reaction Cu(acac)2(g) + 4 AlCl3(g) → Cu(s) + 4 AlCl(g) + 3 C2H2(g) + 4 CO(g) + 8 HCl(g), acac: acetylacetonate | ωB97M-V with measured sublimation enthalpies (remark: this method missed its lab check) | reaction enthalpy at 298 K: 24.12 eV
reaction Rh(acac)(cod)(g) + 19 H2O(g) → Rh(s) + 8 CO2(g) + 5 CO(g) + 57/2 H2(g), acac: acetylacetonate, cod: 1,5-cyclooctadiene | ωB97M(2) with measured sublimation enthalpies (remark: the same calculation in ωB97M-V missed its lab check) | reaction enthalpy at 298 K: 12.26 eV